According to r2SCAN, the (51$\bar{2}$) facet of CuCdGaS$_{3}$ (space group No. 8) has a surface energy γ of 0.5 J/m2.

At the r2SCAN level, the (11$\bar{2}$2) facet of KPbIO$_{6}$ (space group No. 149) shows a surface energy γ of 0.7 J/m2.

At the r2SCAN+rVV10 level, the (211) facet of ZrPtCu$_{4}$ (space group No. 216) shows a surface energy γ of 2.4 J/m2.

At the r2SCAN level, the (20$\bar{2}$1) facet of Y$_{3}$Pd$_{2}$Au$_{3}$ (space group No. 189) shows a surface energy γ of 1.1 J/m2.

At the r2SCAN+rVV10 level, the (130) surface of Co2Ir (space group Cmcm) (no spin) shows a surface energy γ of 3.1 J/m2.

According to r2SCAN, the (210) surface of LiAlO2 (space group P41212) has a surface energy γ of 1.7 J/m2.

At the r2SCAN level, the (111) facet of cubic zirconium oxysulfide shows a surface energy γ of 0.9 J/m2.

According to r2SCAN, the (312) facet of ditungsten boride (W$_{2}$B) (space group No. 140) has a surface energy γ of 3.5 J/m2.

According to PBEsol, the (116) facet of MgPd$_{2}$Ag (space group No. 139) has a surface energy γ of 1.5 J/m2.

According to r2SCAN, the (100) facet of Hf$_{3}$TiN (space group No. 12) has a surface energy γ of 2.2 J/m2.

At the r2SCAN level, the (101) facet of ordered CaZr$_{0.125}$Ti$_{0.875}$O$_{3}$ (space group No. 87) shows a surface energy γ of 1.3 J/m2.

At the r2SCAN level, the (20-1) surface of LiTi2S4 (space group C2/m) shows a surface energy γ of 0.4 J/m2.

At the r2SCAN level, the (100) surface of Ta4NiAl (space group P4/nbm) (no spin) shows a surface energy γ of 2.9 J/m2.

According to r2SCAN, the (11$\bar{2}$3) facet of Sc$_{17}$SnB$_{36}$ (space group No. 166) has a surface energy γ of 2.6 J/m2.

According to r2SCAN, the (310) surface of WZn3 (space group Pm-3m) has a surface energy γ of 2.1 J/m2.

According to r2SCAN, the (10$\bar{1}$4) facet of calcite-type gallium borate has a surface energy γ of 0.9 J/m2.

At the r2SCAN level, the (0001) facet of Au$_{4}$Ga$_{3}$Sb$_{3}$ (space group No. 156) shows a surface energy γ of 0.4 J/m2.

At the r2SCAN+rVV10 level, the (010) surface of As3TeSe6 (space group P21/m) (remark: perhaps lowered by a distortion) shows a surface energy γ of 0.2 J/m2.

According to r2SCAN, the (11-21) surface of LuPdIn (space group P-62m) has a surface energy γ of 1.2 J/m2.

According to r2SCAN, the (100) facet of Y$_{2}$Rh$_{2}$In (space group No. 127) has a surface energy γ of 1.3 J/m2.

According to r2SCAN, the (111) facet of HfZrCuSi$_{4}$ (space group No. 63) has a surface energy γ of 1.9 J/m2.

At the r2SCAN+rVV10 level, the (010) facet of MnGa$_{3}$(NO$_{2}$)$_{4}$(NO$_{3}$)$_{16}$ (space group No. 1) (remark: perhaps lowered by a distortion) shows a surface energy γ of 0.3 J/m2.

At the r2SCAN+rVV10 level, the (101) surface of Rb2SnTe5 (space group I4/mcm) (remark: may be polar) shows a surface energy γ of 0.4 J/m2.

At the r2SCAN level, the (001) facet of Cu$_{3}$NbSe$_{2}$S$_{2}$ (space group No. 35) shows a surface energy γ of 0.5 J/m2.

At the r2SCAN level, the (40$\bar{1}$) facet of TiV$_{4}$W (space group No. 12) shows a surface energy γ of 2.6 J/m2.

According to r2SCAN+rVV10, the (110) facet of TeSe$_{5}$ (space group No. 5) has a surface energy γ of 0.2 J/m2.

According to r2SCAN, the (112) surface of Pd4AlSi (space group Pnma) has a surface energy γ of 1.6 J/m2.

According to r2SCAN, the (113) surface of Mo3Mn3B4 (space group Amm2) has a surface energy γ of 2.9 J/m2.

At the r2SCAN level, the (20-21) surface of BaMg2Au3 (space group P6/mmm) shows a surface energy γ of 0.7 J/m2.

At the r2SCAN level, the (11-22) surface of Zr5Sn3N (space group P63/mcm) shows a surface energy γ of 1.5 J/m2.

According to r2SCAN+U, the ($\bar{1}$11) facet of Mg$_{4}$Mn$_{5}$Te$_{3}$O$_{18}$ (space group No. 2) (remark: may be polar) has a surface energy γ of 1.1 J/m2.

At the r2SCAN level, the (100) facet of La$_{2}$MgO$_{4}$ (space group No. 64) (remark: may be polar) shows a surface energy γ of 2.4 J/m2.